intermetallic Y5Ni2Al3 (Cmcm) by r2SCAN meta-GGA → volume 23 A^3/atom
rubidium sodium aluminum chloride RbNaAl2Cl8 (R-3) by r²SCAN+rVV10 → volume 26 A^3/atom
intermetallic ZrV4Ru5 (P4/mmm) by r2SCAN meta-GGA → volume 14 A^3/atom
calcium lead cobalt fluoride CaPbCoF6 (P-31c) by r²SCAN+U → volume 16 A^3/atom
sodium thallium nickel oxide Na3Tl2NiO6 (C2/m) by r²SCAN+U → volume 12 A^3/atom
La4N2TeSe2 (C2/m) by r²SCAN+rVV10 → volume 28 A^3/atom
ordered PdGa0.25Al0.75 (R-3m) by r2SCAN meta-GGA → volume 14 A^3/atom
potassium silver bromide KAg7Br12 (Im-3) by r²SCAN+rVV10 → volume 27 A^3/atom
platinum aluminum silicide Pt2AlSi (P4mm) by r2SCAN meta-GGA → volume 15 A^3/atom
intermetallic Sr2Sn3 (Immm) by r2SCAN meta-GGA → volume 33 A^3/atom
Ca3Mg4In4 (Immm) by r2SCAN meta-GGA → volume 27 A^3/atom
CaThSi2O7 (C2) by r2SCAN meta-GGA → volume 14 A^3/atom